Simulation summary

G0W0@ωB97X-D3(BJ)//ωB97X-D3(BJ) run on gaseous GaH2(NH3), name: amminedihydridogallium (remark: not checked against measurements) finished: binding energy of occupied level 7 (counted from the highest, with levels of like energy grouped) = 15.3 eV, binding energy of occupied level 8 (counted from the highest, with levels of like energy grouped) = 18.4 eV, binding energy of occupied level 9 (counted from the highest, with levels of like energy grouped) = 25.0 eV, binding energy of occupied level 10 (counted from the highest, with levels of like energy grouped) = 29.5 eV
PBEsol ΔSCF on r2SCAN geometries run on 4H-carborundum, defect pair of arsenic incorporated on the silicon sublattice and aluminum incorporated on the silicon sublattice, 4H polytype, charge 0, on the Si site with 4 C at 1.89 to 1.90 Å and the Si site with 4 C at 1.88 to 1.89 Å, atom: As with 4 C at 1.89 to 1.93 Å, part of the defect (remark: such values missed their lab check) finished: core-level As 3d binding-energy shift (relative to As on Si's site at charge +1) = -0.47 eV
DFT-r2SCAN run on amorphous indium gallium zinc oxide with an atomic ratio of In:Ga:Zn = 1:4:1, O atom (bonded to 3 Ga at 1.84 to 1.91 Å) (the highest in coupling of 3 such), defect-free, melt-quenched sample 4 (remark: such values missed their lab check; a learned potential made the glass) finished: quadrupole coupling C_Q of ¹⁷O = 6.41 MHz, field-gradient asymmetry η = 0.11
r2SCAN+rVV10 run on ZnS, layered hexagonal, buckling suppressed by constraint, Mg dopant on 8.33% of cation sites, 0 GPa, Zn44Mg4S48 quasirandom supercell, single configuration finished: volume per cation site = 39.27 Å³, c/a ratio = 1.453
r2SCAN+rVV10 run on aniline adsorbed on GaN(10-10), with one NH2 on each top Ga and one H on each top N, molecular adsorption, coverage 1.01 nm⁻² (remark: not checked against measurements) finished: adsorption energy (negative if bound) = -0.73 eV
LC-ωPBE run on •Si≡Si3 defect near the SiO2/Si(001) interface in model 3, 0.8 Å into the Si from interface 2, total charge 0, reaction: Si• + NH3 → Si-NH2 + H (remark: one path at one site in one model; the bonds that change differ from those named; the released atom ends up bonded, not free; the products have a lower arrangement; not checked against measurements) finished: reverse barrier = 0.78 eV
r2SCAN+rVV10//rev-vdW-DF2 run on surface reaction Ir(acac)3(ads) → Ir(acac)2(ads) + acac(ads) on Ir(111) at an initial Al coverage of 11.2 nm⁻², 1.61 nm² cell, acac: acetylacetonate (remark: the same calculation in rev-vdW-DF2 missed its lab check on clean surfaces' barriers; the surface itself rearranges; the layer rearranges into a higher form than its reference, and a lower one may exist; the search may have missed a lower arrangement of the layer; DFT didn't follow the whole path) finished: activation barrier from the adsorbed reactant = 0.51 eV, energy of the transition state relative to the gas-phase reactant = -3.69 eV
RPBE//rev-vdW-DF2 run on CoCl adsorbed on Al/Co-terminated CoAl(110) precovered with 6.6 CH3 per nm², 0.91 nm² cell (remark: the same calculation in rev-vdW-DF2 missed its lab check on clean surfaces) finished: formation energy (against Co(s), HCl(g) and H2(g)) = 0.80 eV
ωB97X-D3(BJ) run on gas-phase ligand exchange between Mo(CH3)3Cl2 and Al(CH3)3 to form Mo(CH3)4Cl and Al(CH3)2Cl finished: Mo-Cl distance (reacting bond in the first reactant) = 2.30 Å, Mo-Cl Mayer bond order (reacting bond in the first reactant) = 1.14, Hirshfeld charge on the Mo in the first reactant = 0.69 e, Al-C distance (reacting bond in the second reactant) = 1.96 Å, Al-C Mayer bond order (reacting bond in the second reactant) = 1.05, Hirshfeld charge on the Al in the second reactant = 0.59 e
harmonic transition-state theory on optB88-vdW//rev-vdW-DF2 run on the reaction MoOCl4* + SiI3* → MoOCl3* + SiClI3* on Si-terminated hexagonal MoSi2(10-11) (remark: the same calculation in rev-vdW-DF2 missed its lab check on barriers; the surface itself rearranges; the path may rise further; only an estimate, as no saddle converged; further bonds break past the saddle) finished: log10 of the backward rate constant in s⁻¹ (300 °C, per site at unit coverages) = 0.9
DFT-r2SCAN run on amorphous indium gallium zinc oxide with an atomic ratio of In:Ga:Zn = 1:2:1, Ga atom (bonded to 5 O; 2.60 Å from the defect) at an O vacancy (charge +2; the missing O was bonded to 1 In and 3 Ga; nearest metals In at 2.0 Å, Ga at 2.3 Å, Ga at 2.3 Å, Ga at 2.6 Å and Ga at 3.4 Å) (remark: such values missed their lab check; a learned potential made the glass; includes a lasting rearrangement of the glass) finished: quadrupole coupling C_Q of ⁷¹Ga = 19.1 MHz, field-gradient asymmetry η = 0.41
DFT-PBEsol run on Ta (Im-3m), randomly placed Sn atoms on Ta sites, 3.0 per 100 lattice sites finished: shortest distance from Sn to the nearest Sn = 3.10 Å, shortest distance from Sn to the nearest Ta = 2.85 Å, shortest distance from Ta to the nearest Ta = 2.72 Å
r2SCAN+rVV10 run on hydroxyl-terminated monoclinic HfO2(-111) with 2.3 terminal and 2.3 bridged OH per nm², band of the O-H stretch of hydrogen-bonded OH bonded to two Hf (the higher in wavenumber of 2 such; one mode per cell) at the reacting site after the step O-H* + MoF6 → O-MoF5* + HF, supercell cross-section 1.3 nm² (remark: such values missed their lab check in r2SCAN+rVV10; other bonds also changed, which the equation doesn't show; the product may have lower forms; rough for a hydrogen-bonded group) finished: anharmonic wavenumber (Morse estimate) = 3544 cm-1
PBE0-D3(BJ)/SMD//B3LYP-D4 run on attack of HF on SiF3-OZr(OH)3 (a cluster representing zirconium silicate) that breaks the Si–O bond in water, associative pathway, 3 additional explicit waters, etchant concentration 1 mol/L (remark: this method missed its lab check; in ωB97M-V/SMD it lies below a neighboring minimum, so is no barrier from that side; includes the metal's uptake of water; the metal may hold too few waters; forms with a further bridge, which can be much lower, were left out) finished: Gibbs energy of the fourth transition state relative to the separated reactants (H transfer, 25 °C) = -33.1 kJ/mol
r2SCAN+rVV10//rev-vdW-DF2 run on dissociation of adsorbed Si2H6 into adsorbed SiH3SiH2 and H on the Si-terminated C54-TiSi2(111) surface precovered with 10.3 CH3/nm², cell cross-section 1.36 nm^2 (remark: the same calculation in rev-vdW-DF2 missed its lab check on clean surfaces' barriers; the layer has a lower arrangement that the search missed; the surface itself rearranges; counts from the reactant's rearranged layer; may include a further rebuilding of the surface; the barrier may be too low, as DFT didn't follow the whole path) finished: energy of the transition state relative to the gas-phase reactant = 2.21 eV
LC-ωPBE-D3(BJ)/SMD//B3LYP-D4 with no outer waters run on aqueous conversion of [Cd(C6H5O2)(H2O)4]⁺ (distorted octahedral, singlet, ligand bound by 1 phenolic O and 1 phenolic OH, protonated at coordinated phenolic O) to [Cd(C6H5O2)(H2O)5]⁺ (octahedral, singlet, ligand bound by 1 phenolic O, protonated at phenolic O), balanced by liquid water; ligand, in any protonation state: catecholate (remark: not checked against measurements) finished: standard Gibbs energy change at 25 °C = 9.3 kJ/mol
r2SCAN+rVV10//rev-vdW-DF2 run on elementary reaction CH2CH* → CH2* + CH* on the Sc–Si termination of ScSi(010) (indices for a cell with c < a < b) (remark: not checked against measurements) finished: reaction energy (each species adsorbed separately) = 0.49 eV
RPBE//r2SCAN+rVV10 run on α-cristobalite SiO2(101) surface with 4.9 single silanol groups/nm², reaction O-Si(SiCl3)Cl2* + glycol → O-Si(SiCl3)Cl(OCH2CH2OH)* + HCl (co-reactant's ligand exchange; following O-H* + Si2Cl6 → O-Si(SiCl3)Cl2* + HCl; the grafted Si is bonded to one O of the surface; SiCl3 = trichlorosilyl), slab area 1.63 nm² per cell (remark: not checked against measurements) finished: adsorption energy before reaction (negative if bound) = -0.08 eV, reaction energy (from the separated reactants to the separated products) = 0.02 eV, reaction energy (from the separated reactants to the separated products, at the best site found) = -0.18 eV, reaction energy (from the separated reactants to the adsorbed products, before desorption) = -0.15 eV, desorption energy of the gaseous product = 0.17 eV
HSE06 on r2SCAN geometries run on amorphous ternary oxide containing gallium and zinc in a mole ratio of 2 to 1, O atom (bonded to 2 Ga at 1.79 Å), defect-free, melt-quenched sample 4 (remark: such values missed their lab check; a learned potential made the glass; the sign means little, as η is near 1) finished: quadrupole coupling C_Q of ¹⁷O = 5.14 MHz
DFT-HSE06 run on arsenic substituting for a threefold-coordinated silicon atom bonded to three nitrogen atoms close to the interface of SiO2 on Si3N4, 6.8 Å deep in a-Si3N4, measured from interface 1 (remark: one site in one model) finished: net spin moment (charge state +2) = 0.00 μB, length of the As atom's shortest bond, to N (charge state +2) = 1.732 Å, intrinsic atomic orbital (IAO) charge of the As atom (charge state +2) = 1.69 e
DFT-HSE06 run on nitrogen incorporated in place of oxygen in an amorphous oxide of In, Ga and Zn in the atomic ratio 2:1:3, on an O site originally bonded to Ga (1.86 Å), Zn (1.95 Å), Ga (1.95 Å) (remark: a learned potential made the glass; not checked against measurements, and a related check on crystals missed; the RPA puts such levels lower in energy; one site in one model) finished: transition level below conduction band (+1/-1) = 0.49 eV
r2SCAN+rVV10//rev-vdW-DF2 run on reaction Ru(PhEt)(chd)* → Ru(chd)* + PhEt* on Ru(0001) precovered with 7.5 CO per nm², 1.59 nm² cell, PhEt: ethylbenzene, chd: 1,3-cyclohexadiene (remark: the same calculation in rev-vdW-DF2 missed its lab check on clean surfaces' barriers; any barrier to entering the layer is left out; DFT didn't follow the whole path; the saddle is mainly another motion than the bond's breaking) finished: energy of the transition state relative to the gas-phase reactant = -1.19 eV
optB88-vdW on rev-vdW-DF2 geometries run on unpassivated (110) face of rutile-structured TiO2, ordered monolayer of the thiol C6H5F9S (R-SH → RS* + H*, R = 1H,1H,2H,2H-perfluorohexyl, H* on a surface anion), surface density 2.09 molecules per nm², 2 in each cell (remark: not checked against measurements; sensitive to the slab's thickness) finished: reaction energy per molecule (from the uncoated surface and the gas, negative if favourable) = -1.68 eV
DFT-r2SCAN run on alpha-quartz germanium oxide, defect pair of yttrium incorporated on the germanium sublattice and phosphorus incorporated on the germanium sublattice, in the q = 0 charge state (remark: such values missed their lab check) finished: initial-state O 1s binding-energy shift from the perfect crystal (one atom 3.0 Å from the defect's centre) = 0.79 eV, initial-state O 1s binding-energy shift from the perfect crystal (one atom 3.4 Å from the defect's centre) = -1.52 eV, initial-state Ge 2p binding-energy shift from the perfect crystal (one atom 3.4 Å from the defect's centre) = 0.56 eV, initial-state Ge 2p binding-energy shift from the perfect crystal (one atom 3.9 Å from the defect's centre) = 0.46 eV, initial-state Ge 2p binding-energy shift from the perfect crystal (one atom 4.1 Å from the defect's centre) = -0.53 eV, initial-state Ge 2p binding-energy shift from the perfect crystal (one atom 4.3 Å from the defect's centre) = -0.64 eV